| crystal | symmetry | theory | result |
|---|---|---|---|
| orthorhombic Li₃AlSiO₅ | Pna2₁, no. 33 | DFT-r2SCAN | second-order elastic constant C44 67.0 GPa; second-order elastic constant C55 57.5 GPa; second-order elastic constant C66 55.4 GPa |
| trigonal WMo₃Te₄Se₄ | P3m1, no. 156 | r2SCAN+rVV10 and r2SCAN | second-order elastic constant C11 161 GPa; second-order elastic constant C12 37.1 GPa; second-order elastic constant C13 11.4 GPa; second-order elastic constant C33 45.9 GPa; second-order elastic constant C44 16.6 GPa; second-order elastic constant C14 0.0 GPa |
| orthorhombic Al₅O₆(BO₃) | Cmc2₁, no. 36 | DFT-r2SCAN | second-order elastic constant C44 84.3 GPa; second-order elastic constant C55 102 GPa; second-order elastic constant C66 81.7 GPa |
| orthorhombic Ag₃NbTe₂Se₂ | Cmm2, no. 35 | r2SCAN+rVV10 and r2SCAN | second-order elastic constant C44 7.6 GPa; second-order elastic constant C55 6.2 GPa; second-order elastic constant C66 17.9 GPa |
| cubic Ga₄Sb₃As | P4̄3m, no. 215 | r2SCAN+rVV10 and r2SCAN | second-order elastic constant C11 94.6 GPa; second-order elastic constant C12 42.1 GPa; second-order elastic constant C44 46.9 GPa |
| Sr2ScInS5 | Cmc21 | DFT-r2SCAN | second-order elastic constant C11 112 GPa; second-order elastic constant C12 23.9 GPa; second-order elastic constant C13 28.8 GPa; second-order elastic constant C22 64.9 GPa; second-order elastic constant C23 34.4 GPa; second-order elastic constant C33 69.1 GPa |
| Mg3ZnO4 | Cm | DFT-r2SCAN | second-order elastic constant C46 3.4 GPa |
| CaBiO3 | R3 | DFT-r2SCAN | second-order elastic constant C15 8.1 GPa |
| Sm4O4Se3 | Amm2 | DFT-r2SCAN | second-order elastic constant C44 50.1 GPa; second-order elastic constant C55 8.1 GPa; second-order elastic constant C66 55.6 GPa |
| rhombohedral Ba₂AuP | R3m, no. 160 | r2SCAN+rVV10 and r2SCAN | second-order elastic constant C11 47.3 GPa; second-order elastic constant C12 22.3 GPa; second-order elastic constant C13 19.3 GPa; second-order elastic constant C33 47.9 GPa; second-order elastic constant C44 17.0 GPa; second-order elastic constant C14 -3.3 GPa |
| Tl3Cu3Ta2S8 | C2 | r2SCAN+rVV10 and r2SCAN | second-order elastic constant C46 -0.9 GPa |
| orthorhombic HgP₂ | Pna2₁, no. 33 | DFT-r2SCAN | second-order elastic constant C11 110 GPa; second-order elastic constant C12 48.9 GPa; second-order elastic constant C13 44.9 GPa; second-order elastic constant C22 88.0 GPa; second-order elastic constant C23 44.5 GPa; second-order elastic constant C33 93.5 GPa |
| orthorhombic La₂Fe₂S₅ | Cmc2₁, no. 36 | r2SCAN and PBEsol+U | second-order elastic constant C44 27.3 GPa; second-order elastic constant C55 35.5 GPa; second-order elastic constant C66 36.2 GPa |
| monoclinic Ag₃SiF₇ | Cm, no. 8 | DFT-r2SCAN | second-order elastic constant C11 43.5 GPa; second-order elastic constant C12 30.5 GPa; second-order elastic constant C13 47.8 GPa; second-order elastic constant C22 64.2 GPa; second-order elastic constant C23 51.1 GPa; second-order elastic constant C33 77.8 GPa |
| monoclinic Cu₃GaAl₂Se₆ | C2, no. 5 | DFT-r2SCAN | second-order elastic constant C11 120 GPa; second-order elastic constant C12 58.9 GPa; second-order elastic constant C13 34.0 GPa; second-order elastic constant C22 98.7 GPa; second-order elastic constant C23 58.9 GPa; second-order elastic constant C33 120 GPa |
| monoclinic sodium manganese silicate | Pc, no. 7 | r2SCAN+U and HSE06 | second-order elastic constant C46 0.3 GPa |
| orthorhombic Al₂Se₂S | Imm2, no. 44 | r2SCAN+rVV10 and r2SCAN | second-order elastic constant C44 28.3 GPa; second-order elastic constant C55 29.6 GPa; second-order elastic constant C66 10.8 GPa |
| Ba2LaInO5 | Cmc21 | DFT-r2SCAN | second-order elastic constant C44 42.8 GPa; second-order elastic constant C55 28.4 GPa; second-order elastic constant C66 43.5 GPa |
| cubic CoGaCr₄S₈ | F4̄3m, no. 216 | r2SCAN and PBEsol+U | second-order elastic constant C11 145 GPa; second-order elastic constant C12 70.4 GPa; second-order elastic constant C44 51.8 GPa |
| B2SeS2 | I41md | DFT-r2SCAN | second-order elastic constant C11 208 GPa; second-order elastic constant C12 20.3 GPa; second-order elastic constant C13 27.0 GPa; second-order elastic constant C33 138 GPa; second-order elastic constant C44 69.2 GPa; second-order elastic constant C66 45.7 GPa |
| monoclinic TaSb₃O₈ | Pc, no. 7 | DFT-r2SCAN | second-order elastic constant C11 155 GPa; second-order elastic constant C12 57.7 GPa; second-order elastic constant C13 41.8 GPa; second-order elastic constant C22 208 GPa; second-order elastic constant C23 23.1 GPa; second-order elastic constant C33 216 GPa |
| Ba3GeO5 | P-43m | DFT-r2SCAN | second-order elastic constant C11 101 GPa; second-order elastic constant C12 65.5 GPa; second-order elastic constant C44 32.0 GPa |
| Mg3HgS4 | Pmn21 | DFT-r2SCAN | second-order elastic constant C11 86.4 GPa; second-order elastic constant C12 49.1 GPa; second-order elastic constant C13 42.4 GPa; second-order elastic constant C22 86.0 GPa; second-order elastic constant C23 42.4 GPa; second-order elastic constant C33 94.5 GPa |
| monoclinic Cu₂ZnSiSeS₃ | Cm, no. 8 | DFT-r2SCAN | second-order elastic constant C46 -0.5 GPa |